Simulation summary

low-density non-crystalline InGaZnO4 (mass density 4.75 g/cm³), O atom (bonded to 2 In and 2 Zn; 3.82 Å from the defect) at an O vacancy holding two H (charge +2; as one H on metal and a hydroxyl; the missing O was bonded to 1 In, 1 Ga and 1 Zn; nearest metals Ga at 1.8 Å, In at 2.1 Å, Zn at 2.6 Å, Ga at 3.1 Å and Zn at 3.8 Å) by HSE06 on r2SCAN geometries (remark: such values missed their lab check; a learned potential made the glass) → ¹⁷O quadrupole coupling constant (C_Q) -3.77 MHz